DFT results

1. HfScCu2Si2 (space group P2_1/m), under biaxial strain of +2.4% in the (100) plane: PBEsol density of states within about 0.4 eV of the Fermi energy 0.454 states/eV per atom, E_strain 15.10 meV/atom, avg. in-plane stress (+ = tension) 6.502 GPa